Computed values

Formula & System & Functional & Remark & Result \\
\hline
hydroxylated α-Al$_2$O$_3$ substrate, (0001) face, bridging OH site density 15.3 nm⁻² & reaction O-H* + [Cu(iPr-amd)]2 → O-Cu2(iPr-amd)* + HiPr-amd (first ligand exchange; iPr-amd = N,N'-diisopropylacetamidinato), 1.37 nm² surface cell & transition-state theory on ωB97M-V//r2SCAN+rVV10 & r2SCAN+rVV10 missed its lab check on barriers; the products lie above the transition state & log k (base 10, s⁻¹) referenced to the adsorbed state, T = 100 °C -7.1; log k (base 10, s⁻¹) referenced to the adsorbed state, T = 200 °C -3.0; log k (base 10, s⁻¹) referenced to the adsorbed state, T = 300 °C -0.3; log k (base 10, s⁻¹) referenced to the adsorbed state, T = 400 °C 1.6 \\
SiHF* → SiF* + H* on Co/Si-terminated CoSi$_2$(110) & - & rev-vdW-DF2 & this method missed its lab check & activation energy (E$_a$) relative to the adsorbed reactant state 0.24 eV \\
amorphous Al2O3 on amorphous InGaZn4O7 & O atom (bonded to 3 Al at 1.82 to 1.88 Å and 1 Zn at 2.23 Å; 4.6 Å from the defect's centre; 0.2 Å into the amorphous Al2O3 from the interface) at an O vacancy (charge +2; 2.2 Å into the amorphous InGaZn4O7 from the interface) in a stack & HSE06 ΔSCF & atoms' shifts narrowly missed their lab check; one small model of the interface & oxygen 1s binding energy minus its average over the interior of the amorphous Al$_2$O$_3$ lacking the defect 1.89 eV \\
adsorbed SiH$_2$I on Si-terminated NiSi$_2$(111) carrying 6.1 pre-adsorbed I per nm² & surface cell area 1.15 nm² & optB88-vdW//rev-vdW-DF2 & the same calculation in rev-vdW-DF2 missed its lab check on clean surfaces & formation energy w.r.t. SiH$_4$(g) + HI(g) + H$_2$(g) -1.00 eV; shift in adsorption energy vs. the clean surface (positive if weaker) 0.63 eV \\
amorphous SiO2 with 4.1 OH per nm² & reaction (O)2SiH(NMe2)* + H2O → (O)2SiH(OH)* + HNMe2 (co-reactant's ligand exchange; following O-H* + SiH(NMe2)3 → O-SiH(NMe2)2* + HNMe2 and then O-H* + O-SiH(NMe2)2* → (O)2SiH(NMe2)* + HNMe2; the grafted Si is bonded to two O of the surface), 1.45 nm² cell & r2SCAN+rVV10 & not checked against measurements; one patch of a glass that a learned potential made & reactant E$_{ad}$ (negative for exothermic adsorption) -0.59 eV; net energy change from isolated reactants to isolated products -0.39 eV; ΔE from infinitely separated reactants to infinitely separated products for the best of the sites tested -0.48 eV; reaction energy from isolated reactants to adsorbed products (before desorption) -1.13 eV; gaseous product desorption energy 0.74 eV \\
bare Cu(111) & surface Cu atom (bonded to 9 Cu, and to N of the adsorbate; 0.2 Å above the adsorbate-free surface's top heavy atom; one of 2 alike) beside the adsorbed product of the step Ta(NMe2)5 → Ta(NMe2)4* + NMe2*, coverage 1.14 per nm² & r2SCAN+rVV10 & the product may have lower forms & shortest Cu–Cu bond length 2.51 angstrom; longest Cu–Cu bond length 2.65 angstrom; copper–nitrogen bond distance to the adsorbate 2.03 angstrom \\
amorphous InGaZnO4 (cooled at 3 K/ps) & O atom (bonded to 2 In and 1 Ga at 1.86 to 2.31 Å), defect-free, quenched sample 6 & LAK on r2SCAN geometries & such values missed their lab check; a learned potential made the glass & ¹⁷O C_Q -2.80 MHz \\
otherwise bare GaSb(110) & reaction H* + H* → H2(g) (recombinative desorption) at two top atoms that face each other across a trough (Ga-H and Sb-H), 1.58 nm² surface cell & rev-vdW-DF2//r2SCAN+rVV10 & not checked against measurements & ΔE$_{rxn}$ (separated products) -0.47 eV; reaction energy to the adsorbed products, before desorption -0.52 eV; product desorption energy 0.05 eV \\